[DFT (r2SCAN)] Nb3WMo2 in Imma, (001) surface, 13.6 Å film: density of states within about 0.2 eV of the Fermi energy = 0.832 states/eV per atom
[hybrid DFT (HSE06)] Ru3Pt2Ni in Cm, (010) slab, 5.4 Å slab: density of states within about 0.2 eV of the Fermi energy = 0.556 states/eV per atom, spin polarisation near the Fermi level = 13.21 %, maximum local spin moment = 1.935 μ_B
[HISS] SrLa4Ag5 in P4/mmm, (110) slab, 5.3 Å slab: density of states within about 0.2 eV of the Fermi energy = 0.923 states/eV per atom
[DFT (PBEsol)] NiAlS2 in I-42d, (110) slab, 5.5 Å slab: density of states within about 0.2 eV of the Fermi energy = 0.614 states/eV per atom, spin polarisation near the Fermi level = -87.76 %, maximum local spin moment = 0.757 μ_B
[DFT (PBEsol)] AgOF in C2/m: density of states within about 0.2 eV of the Fermi energy = 0.736 states/eV per atom
[DFT (r2SCAN)] FePd6Au5 in Cmmm, (010) surface, 6.0 Å film (remark: doubtful): density of states within about 0.2 eV of the Fermi energy = 0.523 states/eV per atom
[HLE17] YRhPdZn in F-43m, (110) slab, 11.4 Å slab: density of states within about 0.2 eV of the Fermi energy = 0.484 states/eV per atom
[WC] RhPtCu4 in P4/mmm: density of states within about 0.2 eV of the Fermi energy = 0.783 states/eV per atom
[hybrid DFT (HSE06)] HfTi2Si2 in P4/mbm, (100) slab, 3.4 Å slab: density of states within about 0.2 eV of the Fermi energy = 0.899 states/eV per atom
[AM05] Ti2In2N in R-3m, (11-20) slab, 9.4 Å slab: density of states within about 0.2 eV of the Fermi energy = 0.552 states/eV per atom
[DFT (PBEsol)] MgInSnBi, thin film exposing the (110) face, about 7 Å thick, orientation given in the ordered crystal's axes, with cadmium in place of the outermost indium: density of states within about 0.2 eV of the Fermi energy = 0.580 states/eV per atom
[DFT (LDA)] Mg4PdAu2, thin film exposing the (0001) face, about 15 Å thick, orientation given in the ordered crystal's axes, with silver in place of the outermost magnesium: density of states within about 0.2 eV of the Fermi energy = 0.359 states/eV per atom
[DFT (PBEsol)] CaMgYZn in P4mm, (110) slab, 5.0 Å slab: density of states within about 0.2 eV of the Fermi energy = 0.780 states/eV per atom
[DFT (PBEsol)] Pt3Sb2 in Ibam, (110) slab, 22.3 Å slab: density of states within about 0.2 eV of the Fermi energy = 0.360 states/eV per atom
[hybrid DFT (HSE06)] NbAlC in P4/nmm: density of states within about 0.2 eV of the Fermi energy = 0.389 states/eV per atom
[DFT (r2SCAN)] Ca2Pt2In in C2/c, (010) slab, 11.3 Å slab: density of states within about 0.2 eV of the Fermi energy = 0.430 states/eV per atom